C14H8N6Ni2 [C2/c, No. 15]; r2SCAN+rVV10; other spins edge below the valence band top 0.08 eV; other spins edge above the conduction band bottom 0.04 eV
Na3Np2PuSe6 [C2/m]; r2SCAN+rVV10; other spins edge below the valence band top 1.63 eV; other spins edge above the conduction band bottom 0.80 eV
Ba2CuMgMn2F14 [P-1, No. 2]; r2SCAN+U; other spins edge below the valence band top 1.42 eV; other spins edge above the conduction band bottom 2.02 eV
Ba2CaMnFe2F14 [C2/c]; r2SCAN+U; other spins edge below the valence band top 2.14 eV; other spins edge above the conduction band bottom 3.31 eV
BaCrF4 [I4/mcm]; r2SCAN+U; other spins edge below the valence band top 3.67 eV; other spins edge above the conduction band bottom 0.22 eV
type IV KGdP4O12; DFT-r2SCAN; other spins edge below the valence band top 0.03 eV; other spins edge above the conduction band bottom 0.97 eV
rubidium cadmium ruthenium bromide (RbCdRuBr6) [C2, No. 5]; r2SCAN+rVV10; other spins edge below the valence band top 0.33 eV; other spins edge above the conduction band bottom 1.03 eV
cesium barium titanium fluoride (CsBa2Ti2F11) [I-4m2, No. 119]; r2SCAN+U; other spins edge below the valence band top 4.61 eV; other spins edge above the conduction band bottom 0.65 eV
Na2CoGeO4 [Pc]; r2SCAN+U; other spins edge below the valence band top 0.61 eV; other spins edge above the conduction band bottom 0.21 eV
C14H12Co3N2O12 [P-1, No. 2]; r2SCAN+rVV10; other spins edge below the valence band top 0.07 eV; other spins edge above the conduction band bottom 0.32 eV
Mn3Cr3Sb2O16 [Cm, No. 8]; r2SCAN+U; other spins edge below the valence band top 1.35 eV; other spins edge above the conduction band bottom 1.99 eV
Mg3FeSi2O8 [P21/c]; r2SCAN+U; other spins edge below the valence band top 0.76 eV; other spins edge above the conduction band bottom 0.10 eV
Ba2CaBi2CuF14 [C2/c, No. 15]; r2SCAN+U; other spins edge below the valence band top 0.03 eV; other spins edge above the conduction band bottom 2.65 eV
sodium cerium plutonium chloride (NaCePuCl6) [P4_2nm, No. 102]; r2SCAN+U; other spins edge below the valence band top 4.48 eV; other spins edge above the conduction band bottom 1.23 eV
potassium cerium actinium sulfide (K4CeAc3S8) [R-3m, No. 166]; r2SCAN+rVV10; other spins edge below the valence band top 1.95 eV; other spins edge above the conduction band bottom 0.11 eV
Li3CeSc2Se6 [C2/m]; DFT-r2SCAN; other spins edge below the valence band top 1.32 eV; other spins edge above the conduction band bottom 0.05 eV